{"formula": "cubic Laves phase NbCr₂", "case": "niobium-site gold, substituted fraction x = 1/8", "xc": "DFT-PBEsol", "substitutional energy [eV]": 0.6}
{"formula": "Zn₂AlTe₄", "sg": "P4̄2m", "case": "zinc-site nickel, substituted fraction x = 1/8", "xc": "r²SCAN+rVV10", "substitutional energy [eV]": 0.9}
{"formula": "molybdenum diphosphide", "sg": "Cmc2₁", "case": "molybdenum-site niobium, substituted fraction x = 1/12", "xc": "DFT-r2SCAN", "substitutional energy [eV]": -0.4}
{"formula": "Pb₃Ga₃Ge₂SbO₁₄", "sg": "P321", "case": "lead-site copper, substituted fraction x = 1/6", "xc": "PET-OMat-S (machine-learned potential)", "substitutional energy [eV]": 2.8}